DFT results

| Formula | Space group | Case | Theory | Result | lab value |
|---|---|---|---|---|---|
| orthorhombic W2MoPt | Pmmm | - | HSE | electronic DOS in a window of about ±0.2 eV centered on the Fermi energy 0.555 states/eV per atom; average vF 5.967 10⁵ m/s | - |
| orthorhombic Zn3Cd2In2S8 | F222 | - | r²SCAN | min. optical phonon freq. at Γ (imag. as negative) 41.43 cm^-1 | - |
| tetragonal LiSrN | P42/mmc | - | N12-SX | calculated direct gap Eg,dir 1.670 eV | - |
| trigonal CuInSe2 | P3m1 | - | DFT-LDA | E_form -0.36 eV atom⁻¹ | CuInSe2 (I-42d): formation enthalpy = -200 kJ/mol |
| tetradymite-type Bi2Te2Se | R-3m | +3% uniaxial strain along [1-100] | optB86b-vdW | cell volume per atom 32.9 Å^3/atom | - |
| Ir5Ni | P4/mmm | - | SevenNet-0 (machine-learned potential) | cell volume per atom 13.9 Å^3/atom | - |
| trigonal CaBi2O6 | P-31m | - | PBEsol+D3(BJ) | cell volume per atom 14.7 Å^3/atom | - |
| rhombohedral Pb5Se4Te | R-3m | - | GGA-PBEsol | E_form -0.50 eV atom⁻¹ | - |